First-principles data

| Compound | Symmetry | Case | Method | Remark | Result |
|---|---|---|---|---|---|
| clean (100) surface of TiN | - | reaction MoOCl4 → MoOCl3* + Cl* at a full inhibitor layer of butylphosphonic acid (bound by BuPO3H2 → PC4H10O3* + ½ H2; 5.6 per nm²), surface cell area 1.78 nm² | rev-vdW-DF2//r2SCAN+rVV10 | not checked against measurements; a surface atom is drawn up, over an unknown barrier; from a constrained structure, not a true saddle; its electronic state is in doubt; the adsorbed precursor is ionized, so this holds only at about one per cell | activation energy from the adsorbed state 6.36 eV |
| 5-atom W cluster on the Pt(111) surface | - | unreacted with the surface | RPBE | the same calculation in r2SCAN+rVV10 missed its lab check; rests on an intact structure that is metastable against reacting with the surface | energy of the heaped or upright form less the flat-lying form 0.01 eV |
| initially clean bixbyite In<sub>2</sub>O<sub>3</sub>(111) with 3.4 O atoms per nm² each replaced by 2 F | - | reaction O(surface) + F2(g) → 2 F(surface) + 1/2 O2(g), 1.78 nm² supercell | RPBE//r2SCAN+rVV10 | not checked against measurements; a rebuilt layer, which a real surface needn't reach | cumulative average reaction energy up to this coverage, starting from zero -4.29 eV |
| amorphous HfO<sub>2</sub> film surface with an areal OH density of 6.7/nm² | - | HfCl4 adsorbed on a full inhibitor layer of acetic acid (bound by AcOH + OH* → C2H3O2* + H2O; 6.7 per nm²), 1.19 nm² slab cell, gas phase at 10 Pa | transition-state theory on HSE06-D3(BJ)//r2SCAN+rVV10 | not checked against measurements; one patch of a glass that a learned potential made; with estimated vibrations | log10 of the fractional coverage of physisorbed or chemisorbed intact molecules in equilibrium with the gas at 250 °C, not counting reactions -0.1 |
| w-GaN | - | (0001) layer biaxially strained by +1% | r2SCAN+rVV10 | - | V per cation 22.95 Å^3; c/a 1.605; mean wurtzite u value 0.3792; average in-plane stress (positive = tensile, negative = compressive) 4.3 GPa |
| gaseous PbO | - | name: lead monoxide | ωB97M-V//ωB97X-D3(BJ) | - | O 2p component of the MO emptied upon vertical ionization 82 %; Pb 6p component of the MO emptied upon vertical ionization 16 %; rms radius of the orbital vacated by ionization without geometry relaxation 1.2 Å |
| AlN | - | C dopant on a N site complexed with a H interstitial, -1 charge state, S = 1/2, symmetry close to Cs | HSE06 | this charge is never the stable one | net spin magnetization summed over all Al sites 0.18 electrons; net spin magnetization summed over all C sites 0.24 electrons; net spin magnetization summed over all H sites 0.39 electrons; net spin magnetization summed over all N sites 0.18 electrons |
| gas-phase dissociative ionization e⁻ + iPrOH → CH3CHOH⁺ + CH3 + 2 e⁻ | - | parent molecule: isopropanol | CCSD(T)//ωB97X-D3(BJ) | - | reaction threshold energy from thermochemistry at 0 K 10.39 eV |
| alpha-Al2O3 | R-3c | P on Al's site, net spin 0 μB at charge 0 and 1 μB at charge -1 | r²SCAN | other motions may carry the capture; from an extrapolated curve; such barriers missed their lab check, and real ones can be far lower | E<sub>b</sub> (Marcus), hole capture, q = -1 0.49 eV |
| Cu | No. 225 | foreign In atom on the (111) crystal face, hcp-site indium adatoms on the 11.7 Å wide terraces of non-reconstructed vicinal (332), spaced 7.6 Å apart parallel to the close-packed B step with triangular microfacets | GGA-PBEsol | - | height relative to the unrelaxed terrace 2.17 Å; minimum In-Cu distance 2.66 Å |
| H-terminated Si(110) | - | reaction PH3(g) + H* → PH2* + H2(g) (exchange with a surface group; the two bonds swap partners) at a surface Si atom, 1.25 nm² supercell | HSE06-D3(BJ)//r2SCAN+rVV10 | not checked against measurements | activation barrier relative to the adsorbed state 2.19 eV; transition-state energy relative to the separated reactants 1.99 eV; reverse reaction barrier relative to the adsorbed product state 2.30 eV; energetic span δE, max(E<sub>j</sub> − E<sub>i</sub>) with state j after state i, desorption included 2.19 eV |
| 5-layer stack of MoS2 in AbA BaB CbC BcB CbC stacking | - | atomic planes listed from the bottom, A/B/C for anions and a/b/c for cations | HSE06-D3(BJ) on r2SCAN+rVV10 geometries | not checked against measurements | Δφ (electrostatic potential in vacuum, above minus below) 52.2 mV; OOP 2D polarization (positive when pointing up) 0.462 pC/m |